Relaxed structures from a DFT study of Mo(CH2CHCHCH2)3 adsorbed on Mo(110) precovered with 11.4 H per nm²

They can include metastable forms and reference structures, such as a clean host or a free molecule. Learned potentials proposed many of the starting structures, and made any amorphous part.

A slab (C12H38Mo101), relaxed in rev-vdW-DF2 with the first 50 atoms held:
151
Lattice="13.6343 0 0 -4.5448 12.8545 0 0 0 27.5" pbc="T T F"
Mo 0 0 6
Mo 2.727 0 6
Mo 5.454 0 6
Mo 8.181 0 6
Mo 10.907 0 6
Mo -0.909 2.571 6
Mo 1.818 2.571 6
Mo 4.545 2.571 6
Mo 7.272 2.571 6
Mo 9.998 2.571 6
Mo -1.818 5.142 6
Mo 0.909 5.142 6
Mo 3.636 5.142 6
Mo 6.363 5.142 6
Mo 9.089 5.142 6
Mo -2.727 7.713 6
Mo 0 7.713 6
Mo 2.727 7.713 6
Mo 5.454 7.713 6
Mo 8.181 7.713 6
Mo -3.636 10.284 6
Mo -0.909 10.284 6
Mo 1.818 10.284 6
Mo 4.545 10.284 6
Mo 7.272 10.284 6
Mo 0.909 1.286 8.226
Mo 3.636 1.286 8.226
Mo 6.363 1.286 8.226
Mo 9.089 1.286 8.226
Mo 11.816 1.286 8.226
Mo 0 3.856 8.226
Mo 2.727 3.856 8.226
Mo 5.454 3.856 8.226
Mo 8.181 3.856 8.226
Mo 10.907 3.856 8.226
Mo -0.909 6.427 8.226
Mo 1.818 6.427 8.226
Mo 4.545 6.427 8.226
Mo 7.272 6.427 8.226
Mo 9.999 6.427 8.226
Mo -1.818 8.998 8.226
Mo 0.909 8.998 8.226
Mo 3.636 8.998 8.226
Mo 6.363 8.998 8.226
Mo 9.089 8.998 8.226
Mo -2.727 11.569 8.226
Mo 0 11.569 8.226
Mo 2.727 11.569 8.226
Mo 5.454 11.569 8.226
Mo 8.181 11.569 8.226
Mo 8.199 0 10.435
Mo 10.925 0.006 10.441
Mo -0.904 2.566 10.442
Mo 1.821 2.56 10.436
Mo 4.542 2.571 10.446
Mo 7.283 2.569 10.437
Mo 10.011 2.572 10.448
Mo -1.81 5.125 10.443
Mo 6.376 5.135 10.434
Mo 9.094 5.14 10.447
Mo 10.904 7.713 10.442
Mo -1.8 12.835 10.43
Mo 0.935 12.833 10.449
Mo -4.534 12.852 10.449
Mo 0.921 5.114 10.472
Mo 3.632 5.162 10.451
Mo 0.021 7.682 10.455
Mo 2.697 7.702 10.453
Mo 5.437 7.73 10.486
Mo 8.179 7.717 10.461
Mo -3.629 10.277 10.453
Mo -0.884 10.264 10.457
Mo 1.85 10.264 10.469
Mo 4.553 10.292 10.464
Mo 7.274 10.281 10.461
Mo 0.953 1.211 12.587
Mo 3.679 1.23 12.607
Mo 6.431 1.286 12.607
Mo 9.152 1.293 12.618
Mo 11.872 1.25 12.643
Mo 0.039 3.786 12.646
Mo 5.497 3.841 12.612
Mo 8.219 3.839 12.638
Mo 10.943 3.833 12.645
Mo -0.892 6.395 12.575
Mo 4.569 6.382 12.558
Mo 7.287 6.41 12.64
Mo 10.026 6.403 12.636
Mo -1.786 8.957 12.625
Mo 9.127 8.966 12.648
Mo -2.673 11.532 12.637
Mo 0.06 11.552 12.627
Mo 5.507 11.572 12.596
Mo 8.252 11.56 12.638
Mo 2.718 3.778 12.653
Mo 6.375 8.942 12.694
Mo 0.965 9.007 12.693
Mo 2.783 11.508 12.674
Mo 1.881 6.335 12.85
Mo 3.733 8.924 12.753
H 4.08 2.844 13.645
H 0.293 5.473 13.641
H 2.235 0.36 13.724
H 4.984 0.411 13.709
H 7.719 0.399 13.679
H 10.428 0.425 13.726
H 9.493 2.943 13.738
H 12.207 2.911 13.738
H 6.762 2.95 13.725
H 5.813 5.501 13.718
H 8.569 5.498 13.726
H 11.306 5.503 13.719
H -0.494 8.026 13.666
H 10.403 8.076 13.741
H -1.406 10.622 13.731
H 9.518 10.649 13.735
H 6.847 10.693 13.651
H 13.127 0.373 13.763
H 2.282 8.09 13.778
H 7.667 8.054 13.77
C 4.112 10.714 14.426
C 1.419 10.755 14.363
C 1.508 3.506 14.596
C 4.686 9.333 14.647
H 0.873 9.632 14.639
H 0.441 3.747 14.836
C 2.413 4.641 14.79
H 4.826 11.512 14.757
H 5.776 9.376 14.903
H 0.651 11.355 14.909
H 1.784 2.565 15.085
H 3.442 4.403 15.086
C 2.755 10.956 15.053
C 2.011 5.986 15.154
H 4.025 6.714 15.277
H 1.006 6.057 15.585
H 4.307 8.794 15.581
Mo 2.241 8.86 15.623
H 2.732 11.809 15.739
C 3.06 6.833 15.808
H -0.584 8.081 16.014
C 0.159 8.709 16.514
H -0.211 9.712 16.756
H 3.222 6.54 16.863
C 1.083 8.059 17.382
H 1.046 6.978 17.532
C 2.312 10.138 17.541
H 1.434 10.79 17.503
H 3.243 10.651 17.791
C 2.178 8.783 17.909
H 2.975 8.247 18.43

A slab (C12H38Mo101, net moment 1 μB), relaxed in rev-vdW-DF2 with the first 50 atoms held:
151
Lattice="13.6343 0 0 -4.5448 12.8545 0 0 0 27.5" pbc="T T F"
Mo 0 0 6
Mo 2.727 0 6
Mo 5.454 0 6
Mo 8.181 0 6
Mo 10.907 0 6
Mo -0.909 2.571 6
Mo 1.818 2.571 6
Mo 4.545 2.571 6
Mo 7.272 2.571 6
Mo 9.998 2.571 6
Mo -1.818 5.142 6
Mo 0.909 5.142 6
Mo 3.636 5.142 6
Mo 6.363 5.142 6
Mo 9.089 5.142 6
Mo -2.727 7.713 6
Mo 0 7.713 6
Mo 2.727 7.713 6
Mo 5.454 7.713 6
Mo 8.181 7.713 6
Mo -3.636 10.284 6
Mo -0.909 10.284 6
Mo 1.818 10.284 6
Mo 4.545 10.284 6
Mo 7.272 10.284 6
Mo 0.909 1.286 8.226
Mo 3.636 1.286 8.226
Mo 6.363 1.286 8.226
Mo 9.089 1.286 8.226
Mo 11.816 1.286 8.226
Mo 0 3.856 8.226
Mo 2.727 3.856 8.226
Mo 5.454 3.856 8.226
Mo 8.181 3.856 8.226
Mo 10.907 3.856 8.226
Mo -0.909 6.427 8.226
Mo 1.818 6.427 8.226
Mo 4.545 6.427 8.226
Mo 7.272 6.427 8.226
Mo 9.999 6.427 8.226
Mo -1.818 8.998 8.226
Mo 0.909 8.998 8.226
Mo 3.636 8.998 8.226
Mo 6.363 8.998 8.226
Mo 9.089 8.998 8.226
Mo -2.727 11.569 8.226
Mo 0 11.569 8.226
Mo 2.727 11.569 8.226
Mo 5.454 11.569 8.226
Mo 8.181 11.569 8.226
Mo 7.279 2.566 10.448
Mo -1.807 5.136 10.443
Mo 3.649 5.138 10.444
Mo 8.198 7.717 10.441
Mo -3.626 10.28 10.447
Mo -0.898 10.276 10.447
Mo 1.825 10.278 10.447
Mo 4.551 10.278 10.442
Mo 7.282 10.283 10.447
Mo 0.923 12.844 10.443
Mo 9.09 12.847 10.443
Mo 6.37 12.851 10.443
Mo -0.891 2.563 10.46
Mo 1.817 2.569 10.465
Mo 4.53 2.566 10.451
Mo 9.992 2.573 10.451
Mo 0.933 5.122 10.468
Mo 6.38 5.141 10.457
Mo 9.082 5.148 10.467
Mo -2.721 7.707 10.45
Mo 0.013 7.705 10.452
Mo 2.748 7.7 10.454
Mo 5.479 7.702 10.461
Mo -1.824 12.851 10.454
Mo 3.635 12.851 10.453
Mo 5.447 3.781 12.508
Mo 3.679 1.229 12.572
Mo 9.124 1.246 12.616
Mo 11.84 1.245 12.618
Mo 0.058 3.85 12.644
Mo 10.931 3.855 12.626
Mo -0.857 6.407 12.64
Mo 1.894 6.403 12.623
Mo 10.058 6.424 12.591
Mo 0.958 8.963 12.644
Mo 3.684 8.977 12.625
Mo 6.427 8.997 12.602
Mo 9.166 8.981 12.633
Mo -2.706 11.512 12.636
Mo 0.047 11.523 12.627
Mo 2.772 11.548 12.636
Mo 8.22 11.541 12.645
Mo 5.503 11.551 12.635
Mo 0.967 1.269 12.663
Mo 6.388 1.277 12.675
Mo 8.202 3.844 12.679
Mo 4.643 6.394 12.679
Mo 7.261 6.356 12.707
Mo -1.756 8.973 12.651
Mo 2.767 3.762 12.788
H 9.557 2.879 13.649
H 2.239 0.296 13.686
H 13.124 0.349 13.71
H 4.921 0.35 13.73
H 7.686 0.361 13.742
H 10.383 0.362 13.734
H 12.203 2.925 13.692
H 3.175 5.536 13.715
H 11.293 5.503 13.729
H 0.438 5.553 13.732
H -0.491 8.064 13.747
H 2.248 8.059 13.726
H 7.744 8.075 13.666
H 10.418 8.076 13.741
H 4.949 8.159 13.719
H -1.422 10.634 13.739
H 1.327 10.634 13.728
H 4.046 10.635 13.72
H 6.765 10.64 13.736
H 9.477 10.659 13.769
C 1.279 2.923 14.456
C 6.431 3.096 14.509
H 0.919 1.867 14.665
H 5.397 3.51 14.738
C 6.134 6.119 14.729
H 6.46 2.068 14.93
C 7.448 5.402 14.9
H 5.18 5.544 14.904
H 0.522 3.565 14.961
C 7.534 3.943 15.043
C 2.629 3.012 15.092
H 3.109 2.041 15.273
H 8.271 5.988 15.318
H 6.108 7.077 15.256
H 8.471 3.491 15.361
H 2.531 5.018 15.813
C 3.054 4.058 15.903
Mo 6.223 4.572 16.642
C 4.068 3.943 16.922
H 4.218 2.897 17.237
H 7.525 2.225 17.797
H 3.828 4.587 17.781
C 7.505 3.31 17.939
H 8.503 3.764 17.941
H 6.751 7.161 17.906
H 8.155 5.987 17.978
C 7.067 6.117 17.991
C 6.471 3.851 18.764
C 6.255 5.249 18.788
H 5.718 3.2 19.218
H 5.341 5.627 19.255

A slab (C12H38Mo101), relaxed in rev-vdW-DF2 with the first 50 atoms held:
151
Lattice="13.6343 0 0 -4.5448 12.8545 0 0 0 27.5" pbc="T T F"
Mo 0 0 6
Mo 2.727 0 6
Mo 5.454 0 6
Mo 8.181 0 6
Mo 10.907 0 6
Mo -0.909 2.571 6
Mo 1.818 2.571 6
Mo 4.545 2.571 6
Mo 7.272 2.571 6
Mo 9.998 2.571 6
Mo -1.818 5.142 6
Mo 0.909 5.142 6
Mo 3.636 5.142 6
Mo 6.363 5.142 6
Mo 9.089 5.142 6
Mo -2.727 7.713 6
Mo 0 7.713 6
Mo 2.727 7.713 6
Mo 5.454 7.713 6
Mo 8.181 7.713 6
Mo -3.636 10.284 6
Mo -0.909 10.284 6
Mo 1.818 10.284 6
Mo 4.545 10.284 6
Mo 7.272 10.284 6
Mo 0.909 1.286 8.226
Mo 3.636 1.286 8.226
Mo 6.363 1.286 8.226
Mo 9.089 1.286 8.226
Mo 11.816 1.286 8.226
Mo 0 3.856 8.226
Mo 2.727 3.856 8.226
Mo 5.454 3.856 8.226
Mo 8.181 3.856 8.226
Mo 10.907 3.856 8.226
Mo -0.909 6.427 8.226
Mo 1.818 6.427 8.226
Mo 4.545 6.427 8.226
Mo 7.272 6.427 8.226
Mo 9.999 6.427 8.226
Mo -1.818 8.998 8.226
Mo 0.909 8.998 8.226
Mo 3.636 8.998 8.226
Mo 6.363 8.998 8.226
Mo 9.089 8.998 8.226
Mo -2.727 11.569 8.226
Mo 0 11.569 8.226
Mo 2.727 11.569 8.226
Mo 5.454 11.569 8.226
Mo 8.181 11.569 8.226
Mo 5.46 0 10.45
Mo -1.813 5.132 10.441
Mo 0.918 5.136 10.446
Mo 3.642 5.133 10.445
Mo 6.368 5.132 10.44
Mo 9.099 5.134 10.448
Mo 0.01 7.706 10.448
Mo 5.469 7.707 10.448
Mo 1.836 10.273 10.443
Mo 4.556 10.277 10.449
Mo 7.278 10.277 10.449
Mo 3.645 12.852 10.446
Mo 6.362 12.85 10.448
Mo 2.729 0 10.459
Mo -0.897 2.566 10.457
Mo 1.824 2.555 10.456
Mo 4.542 2.568 10.46
Mo 7.278 2.572 10.459
Mo 9.999 2.571 10.453
Mo -2.723 7.708 10.455
Mo 2.729 7.71 10.457
Mo 8.187 7.709 10.454
Mo -3.625 10.287 10.456
Mo -0.904 10.277 10.45
Mo -4.531 12.849 10.457
Mo 6.401 1.252 12.641
Mo 9.131 1.252 12.646
Mo 11.841 1.269 12.633
Mo 0.017 3.854 12.59
Mo 2.772 3.873 12.633
Mo 5.493 3.853 12.619
Mo 8.188 3.857 12.618
Mo -0.843 6.381 12.622
Mo 1.848 6.403 12.631
Mo 4.601 6.381 12.62
Mo 7.32 6.4 12.59
Mo 10.036 6.406 12.607
Mo -1.776 8.965 12.64
Mo 3.677 8.984 12.615
Mo 0.076 11.521 12.6
Mo 2.793 11.523 12.622
Mo 5.485 11.542 12.612
Mo 8.209 11.503 12.611
Mo 3.641 1.217 12.658
Mo 0.949 1.26 12.695
Mo 10.915 3.847 12.657
Mo 0.964 8.951 12.66
Mo 6.387 8.986 12.664
Mo 9.126 8.95 12.663
Mo -2.656 11.566 12.656
H 4.958 0.323 13.703
H 7.672 0.345 13.74
H 13.064 0.28 13.651
H 10.405 0.368 13.738
H 4.079 2.907 13.659
H 6.756 2.934 13.726
H 9.473 2.948 13.724
H 12.218 2.928 13.718
H 1.333 3.007 13.666
H 11.304 5.504 13.734
H -0.492 8.06 13.741
H 2.252 8.059 13.736
H 4.96 8.062 13.724
H 7.676 8.05 13.738
H 10.425 8.07 13.741
H -1.371 10.608 13.7
H 1.338 10.628 13.731
H 6.752 10.647 13.743
H 9.495 10.635 13.721
H 3.119 5.495 13.758
C 2.086 0.418 14.675
H -2.421 12.154 14.733
H 3.108 0.855 14.819
H 0.081 0.445 15.523
C 1.029 0.976 15.508
H 3.079 2.834 15.532
H 5.006 0.706 15.814
H -0.35 11.7 15.847
C 1.169 2.135 16.304
C 2.446 2.747 16.422
C 4.856 1.201 16.779
H 5.2 2.236 16.807
H 0.291 2.493 16.848
H -1.441 10.613 16.829
C -0.879 11.547 16.795
H 2.556 3.59 17.108
Mo 2.629 0.659 17.277
H 9.022 12.468 17.419
H -3.618 10.927 17.577
C -3.708 11.991 17.799
C 4.866 0.453 17.971
C -0.295 12.034 17.998
H 5.234 0.887 18.901
H 0.539 1.667 18.851
H -0.368 11.492 18.943
C -3.069 12.534 18.929
C 1.449 1.109 19.083
C 2.685 1.757 19.326
H 2.72 2.848 19.341
H -2.43 11.925 19.57
H 3.415 1.269 19.972

A slab (C12H38Mo101), relaxed in rev-vdW-DF2 with the first 50 atoms held:
151
Lattice="13.6343 0 0 -4.5448 12.8545 0 0 0 27.5" pbc="T T F"
Mo 0 0 6
Mo 2.727 0 6
Mo 5.454 0 6
Mo 8.181 0 6
Mo 10.907 0 6
Mo -0.909 2.571 6
Mo 1.818 2.571 6
Mo 4.545 2.571 6
Mo 7.272 2.571 6
Mo 9.998 2.571 6
Mo -1.818 5.142 6
Mo 0.909 5.142 6
Mo 3.636 5.142 6
Mo 6.363 5.142 6
Mo 9.089 5.142 6
Mo -2.727 7.713 6
Mo 0 7.713 6
Mo 2.727 7.713 6
Mo 5.454 7.713 6
Mo 8.181 7.713 6
Mo -3.636 10.284 6
Mo -0.909 10.284 6
Mo 1.818 10.284 6
Mo 4.545 10.284 6
Mo 7.272 10.284 6
Mo 0.909 1.286 8.226
Mo 3.636 1.286 8.226
Mo 6.363 1.286 8.226
Mo 9.089 1.286 8.226
Mo 11.816 1.286 8.226
Mo 0 3.856 8.226
Mo 2.727 3.856 8.226
Mo 5.454 3.856 8.226
Mo 8.181 3.856 8.226
Mo 10.907 3.856 8.226
Mo -0.909 6.427 8.226
Mo 1.818 6.427 8.226
Mo 4.545 6.427 8.226
Mo 7.272 6.427 8.226
Mo 9.999 6.427 8.226
Mo -1.818 8.998 8.226
Mo 0.909 8.998 8.226
Mo 3.636 8.998 8.226
Mo 6.363 8.998 8.226
Mo 9.089 8.998 8.226
Mo -2.727 11.569 8.226
Mo 0 11.569 8.226
Mo 2.727 11.569 8.226
Mo 5.454 11.569 8.226
Mo 8.181 11.569 8.226
Mo 1.821 2.567 10.441
Mo 7.295 2.601 10.447
Mo 9.985 2.582 10.437
Mo -1.81 5.143 10.435
Mo 0.913 5.131 10.447
Mo 2.706 7.722 10.438
Mo 10.894 7.683 10.428
Mo -3.617 10.265 10.45
Mo -0.918 10.293 10.404
Mo 9.073 12.841 10.44
Mo 2.74 0.004 10.47
Mo 5.445 0.014 10.48
Mo 8.155 0.028 10.468
Mo 10.91 0.011 10.452
Mo -0.89 2.55 10.455
Mo 4.58 2.558 10.492
Mo 3.632 5.143 10.453
Mo 6.372 5.152 10.465
Mo 9.079 5.171 10.452
Mo -0.025 7.719 10.473
Mo 5.445 7.727 10.45
Mo 8.166 7.714 10.456
Mo 1.776 10.307 10.467
Mo 4.539 10.304 10.454
Mo 7.263 10.292 10.454
Mo -2.746 11.534 12.548
Mo 9.089 1.333 12.62
Mo 11.793 1.327 12.624
Mo -0.066 3.817 12.623
Mo 2.736 3.814 12.625
Mo 5.431 3.891 12.611
Mo 10.845 3.903 12.565
Mo 4.461 6.432 12.611
Mo 10.007 6.504 12.635
Mo 0.865 8.981 12.564
Mo 9.03 9.002 12.584
Mo 3.575 9.075 12.63
Mo 5.423 11.571 12.648
Mo 8.148 11.551 12.649
Mo 0.912 1.279 12.735
Mo 3.605 1.271 12.699
Mo 8.161 3.911 12.716
Mo -0.902 6.428 12.653
Mo 1.818 6.423 12.688
Mo 7.233 6.461 12.729
Mo -1.842 8.985 12.689
Mo 6.277 9.015 12.72
Mo 2.642 11.565 12.692
Mo 6.401 1.351 12.803
Mo -0.067 11.488 12.763
H 1.368 4.732 13.597
H 2.213 8.132 13.616
H 9.648 10.504 13.6
H -4.052 12.504 13.594
H 4.132 12.525 13.647
H 10.565 2.279 13.699
H -1.371 4.769 13.653
H 9.732 4.827 13.744
H 5.747 5.568 13.682
H 8.791 7.395 13.741
H 4.792 8.054 13.662
H 7.733 9.855 13.676
H 6.861 12.524 13.695
H 4.134 3.921 13.925
H 0.507 6.751 13.935
H 7.592 5.117 14.025
H 3.152 6.222 13.98
H 6.756 7.732 14.031
H 2.98 10.248 13.988
H 5.54 10.21 13.967
C 7.954 2.247 14.429
C -0.183 2.215 14.522
C -1.986 7.501 14.512
C 2.306 2.058 14.607
C -0.526 9.594 14.574
Mo 5.344 0.096 14.65
H 2.328 3.172 14.716
H -0.151 3.321 14.733
H 8.262 3.317 14.678
H -1.147 6.827 14.824
H 0.398 8.988 14.759
C 1.012 1.49 14.911
H 8.793 1.635 14.85
H 12.508 1.815 14.938
H 10.704 7.092 14.92
C -1.785 8.912 14.852
C 3.539 1.411 15.125
C -0.407 11.006 15.059
C 6.687 1.993 15.182
H 6.122 2.91 15.393
H -2.537 9.432 15.452
H -1.38 11.345 15.455
H 0.949 0.612 15.559
H 4.147 2.181 15.623
H 3.499 12.359 15.56
H 3.266 0.606 15.838
H 0.339 11.016 15.882
C 2.595 12.557 16.137
C 6.59 0.998 16.23
H 2.409 11.857 16.955
H 5.923 1.241 17.067

A slab (C12H38Mo101), relaxed in rev-vdW-DF2 with the first 50 atoms held:
151
Lattice="13.6343 0 0 -4.5448 12.8545 0 0 0 27.5" pbc="T T F"
Mo 0 0 6
Mo 2.727 0 6
Mo 5.454 0 6
Mo 8.181 0 6
Mo 10.907 0 6
Mo -0.909 2.571 6
Mo 1.818 2.571 6
Mo 4.545 2.571 6
Mo 7.272 2.571 6
Mo 9.998 2.571 6
Mo -1.818 5.142 6
Mo 0.909 5.142 6
Mo 3.636 5.142 6
Mo 6.363 5.142 6
Mo 9.089 5.142 6
Mo -2.727 7.713 6
Mo 0 7.713 6
Mo 2.727 7.713 6
Mo 5.454 7.713 6
Mo 8.181 7.713 6
Mo -3.636 10.284 6
Mo -0.909 10.284 6
Mo 1.818 10.284 6
Mo 4.545 10.284 6
Mo 7.272 10.284 6
Mo 0.909 1.286 8.226
Mo 3.636 1.286 8.226
Mo 6.363 1.286 8.226
Mo 9.089 1.286 8.226
Mo 11.816 1.286 8.226
Mo 0 3.856 8.226
Mo 2.727 3.856 8.226
Mo 5.454 3.856 8.226
Mo 8.181 3.856 8.226
Mo 10.907 3.856 8.226
Mo -0.909 6.427 8.226
Mo 1.818 6.427 8.226
Mo 4.545 6.427 8.226
Mo 7.272 6.427 8.226
Mo 9.999 6.427 8.226
Mo -1.818 8.998 8.226
Mo 0.909 8.998 8.226
Mo 3.636 8.998 8.226
Mo 6.363 8.998 8.226
Mo 9.089 8.998 8.226
Mo -2.727 11.569 8.226
Mo 0 11.569 8.226
Mo 2.727 11.569 8.226
Mo 5.454 11.569 8.226
Mo 8.181 11.569 8.226
Mo 10.895 0.008 10.444
Mo 13.617 0.006 10.43
Mo 9.987 2.577 10.437
Mo -1.813 5.147 10.435
Mo 0.904 5.146 10.431
Mo 9.097 5.165 10.433
Mo 5.446 7.723 10.449
Mo 8.172 7.719 10.439
Mo 10.899 7.703 10.441
Mo 4.528 10.3 10.444
Mo 7.25 10.292 10.424
Mo 10.002 10.261 10.436
Mo 2.732 0.001 10.482
Mo 5.43 0.008 10.502
Mo 8.142 0.032 10.465
Mo -0.902 2.555 10.451
Mo 1.819 2.57 10.47
Mo 4.571 2.551 10.502
Mo 7.278 2.599 10.452
Mo 3.645 5.124 10.457
Mo 6.364 5.15 10.454
Mo -0.039 7.733 10.458
Mo 2.725 7.723 10.455
Mo -0.916 10.284 10.45
Mo 1.791 10.305 10.469
Mo 9.072 1.328 12.617
Mo 11.785 1.324 12.625
Mo 2.702 3.869 12.593
Mo 10.84 3.907 12.566
Mo 5.486 4.009 12.65
Mo -0.928 6.421 12.625
Mo 1.789 6.409 12.562
Mo 7.273 6.48 12.604
Mo 9.974 6.485 12.614
Mo 0.91 8.961 12.633
Mo 9.011 9.039 12.591
Mo 6.318 9.052 12.61
Mo -2.826 11.546 12.551
Mo 5.376 11.601 12.624
Mo 8.088 11.562 12.604
Mo -0.084 3.81 12.651
Mo 8.149 3.89 12.686
Mo 4.499 6.499 12.737
Mo 3.581 9.004 12.674
Mo 2.659 11.597 12.671
Mo 0.882 1.296 12.751
Mo 3.587 1.322 12.788
Mo 6.397 1.338 12.83
Mo -1.875 8.988 12.774
Mo -0.067 11.491 12.773
H 4.193 2.996 13.551
H 1.27 4.743 13.592
H -4.138 12.403 13.62
H -1.52 12.458 13.566
H 10.539 2.284 13.682
H -1.372 4.756 13.673
H 9.648 4.822 13.719
H 3.083 5.59 13.655
H 0.579 7.278 13.668
H 6.045 7.425 13.696
H 8.685 7.387 13.706
H -3.218 9.947 13.66
H 7.78 9.923 13.738
H 5.025 9.969 13.703
H 4.138 12.499 13.702
H 6.846 12.502 13.709
H 7.003 4.866 13.776
H 2.35 9.943 13.768
H 4.975 5.204 14.025
H 3.821 7.683 14.02
C 7.944 2.271 14.434
C -0.228 2.178 14.556
C -1.874 7.449 14.561
C -0.41 9.549 14.578
Mo 5.398 0.071 14.675
H 8.261 3.338 14.676
H 0.537 8.926 14.662
C 2.253 2.02 14.776
H 2.27 3.125 14.835
H -0.199 3.279 14.782
H -1.037 6.724 14.763
H 8.775 1.651 14.857
H 12.452 1.775 14.942
C 0.957 1.438 14.962
H 10.833 7.048 15.004
C -1.602 8.821 14.963
C -0.193 10.917 15.136
C 3.504 1.388 15.223
C 6.67 2.021 15.181
H 6.093 2.937 15.363
H 0.856 0.51 15.528
H -2.312 9.323 15.624
H 3.542 12.452 15.609
H 4.13 2.129 15.737
H -1.104 11.256 15.655
H 3.298 0.513 15.87
H 0.645 10.852 15.86
C 2.625 12.626 16.174
C 6.584 1.053 16.255
H 2.455 11.928 16.997
H 5.925 1.302 17.095

A slab (C12H38Mo101), relaxed in rev-vdW-DF2 with the first 50 atoms held:
151
Lattice="13.6343 0 0 -4.5448 12.8545 0 0 0 27.5" pbc="T T F"
Mo 0 0 6
Mo 2.727 0 6
Mo 5.454 0 6
Mo 8.181 0 6
Mo 10.907 0 6
Mo -0.909 2.571 6
Mo 1.818 2.571 6
Mo 4.545 2.571 6
Mo 7.272 2.571 6
Mo 9.998 2.571 6
Mo -1.818 5.142 6
Mo 0.909 5.142 6
Mo 3.636 5.142 6
Mo 6.363 5.142 6
Mo 9.089 5.142 6
Mo -2.727 7.713 6
Mo 0 7.713 6
Mo 2.727 7.713 6
Mo 5.454 7.713 6
Mo 8.181 7.713 6
Mo -3.636 10.284 6
Mo -0.909 10.284 6
Mo 1.818 10.284 6
Mo 4.545 10.284 6
Mo 7.272 10.284 6
Mo 0.909 1.286 8.226
Mo 3.636 1.286 8.226
Mo 6.363 1.286 8.226
Mo 9.089 1.286 8.226
Mo 11.816 1.286 8.226
Mo 0 3.856 8.226
Mo 2.727 3.856 8.226
Mo 5.454 3.856 8.226
Mo 8.181 3.856 8.226
Mo 10.907 3.856 8.226
Mo -0.909 6.427 8.226
Mo 1.818 6.427 8.226
Mo 4.545 6.427 8.226
Mo 7.272 6.427 8.226
Mo 9.999 6.427 8.226
Mo -1.818 8.998 8.226
Mo 0.909 8.998 8.226
Mo 3.636 8.998 8.226
Mo 6.363 8.998 8.226
Mo 9.089 8.998 8.226
Mo -2.727 11.569 8.226
Mo 0 11.569 8.226
Mo 2.727 11.569 8.226
Mo 5.454 11.569 8.226
Mo 8.181 11.569 8.226
Mo -1.816 5.134 10.439
Mo 0.916 5.137 10.44
Mo 3.643 5.134 10.444
Mo 6.368 5.133 10.44
Mo 9.098 5.133 10.448
Mo 0.009 7.706 10.448
Mo 5.47 7.709 10.448
Mo -3.631 10.283 10.447
Mo -0.89 10.273 10.437
Mo 1.833 10.274 10.445
Mo 4.556 10.278 10.449
Mo 3.643 12.851 10.447
Mo 2.733 0.006 10.455
Mo 5.456 0.003 10.457
Mo -0.897 2.561 10.461
Mo 1.829 2.553 10.459
Mo 4.546 2.57 10.456
Mo 7.279 2.573 10.459
Mo 10.004 2.568 10.456
Mo -2.725 7.708 10.454
Mo 2.727 7.712 10.458
Mo 8.184 7.707 10.455
Mo 7.28 10.282 10.458
Mo -4.543 12.852 10.455
Mo 6.362 12.851 10.454
Mo 6.4 1.249 12.642
Mo 0.013 3.856 12.577
Mo 2.776 3.887 12.617
Mo 5.495 3.852 12.621
Mo 8.188 3.855 12.617
Mo -0.844 6.381 12.623
Mo 1.845 6.405 12.627
Mo 4.604 6.389 12.623
Mo 7.312 6.392 12.589
Mo 10.036 6.406 12.607
Mo -1.78 8.957 12.646
Mo 3.671 8.983 12.616
Mo -2.701 11.488 12.556
Mo 0.035 11.527 12.606
Mo 2.787 11.523 12.619
Mo 5.483 11.543 12.61
Mo 8.225 11.529 12.643
Mo 0.966 1.246 12.693
Mo 3.612 1.219 12.692
Mo 9.133 1.25 12.65
Mo 11.856 1.264 12.662
Mo 10.912 3.841 12.655
Mo 0.957 8.958 12.663
Mo 6.383 8.988 12.66
Mo 9.121 8.958 12.672
H 1.313 3.041 13.636
H 4.97 0.333 13.706
H 7.669 0.348 13.742
H 10.403 0.362 13.744
H 4.082 2.925 13.655
H 6.755 2.934 13.731
H 9.471 2.942 13.725
H 12.224 2.933 13.72
H 11.301 5.5 13.73
H 7.681 8.048 13.729
H 2.246 8.061 13.734
H 4.956 8.068 13.728
H 10.421 8.064 13.744
H -1.428 10.639 13.702
H 1.319 10.628 13.72
H 6.75 10.643 13.739
H 13.095 0.352 13.769
H 3.119 5.499 13.754
H -0.489 8.07 13.752
H 9.479 10.637 13.755
H 1.422 0.242 14.74
H 3.263 0.551 14.808
C 2.239 0.983 14.869
H -0.614 11.278 15.634
C 2.008 2.054 15.794
H 1.01 2.478 15.88
H 5.357 0.465 15.967
H 4.108 2.591 16.094
H -4.113 11.779 16.435
C 3.107 2.6 16.536
C -0.494 11.688 16.641
H -2.845 10.492 16.727
C 0.306 12.84 16.81
H -0.214 0.68 16.992
C -3.28 11.437 17.052
Mo 2.635 0.501 17.31
H -0.537 10.934 17.433
C 0.414 1.09 17.786
C 2.94 2.87 17.897
H 0.176 2.124 18.038
C 4.813 0.633 18.064
H 5.293 1.609 18.155
H 1.962 3.128 18.299
C -3.186 11.804 18.407
H 3.792 3.192 18.495
C 0.941 0.257 18.795
C 4.024 0.111 19.121
H -2.687 11.162 19.134
H -0.543 11.889 19.3
H 1.1 0.603 19.816
H 3.915 0.718 20.021
